1. Cu (Fm-3m), Si solute substituting for Cu at the 60° dislocation with Burgers vector 1/2⟨110⟩, Burgers vector 1/2⟨110⟩, line along ⟨110⟩, glide plane (111), one defect per 7.6 Å of line: r2SCAN on PBEsol geometries (remark: this method missed its lab check) binding energy to the dislocation (positive = attractive) 0.14 eV